Calculated properties

Within LDA, an ultrathin sheet of ZrCl (both in-plane lattice constants changed by +1.6%) is found to have an E_vac − EF of 4.03 eV.
Within HSE06+D3(BJ), an ultrathin sheet of SnSTe (remark: doubtful: this k-mesh is coarse for a metal) is found to have an E_vac − EF of 5.08 eV.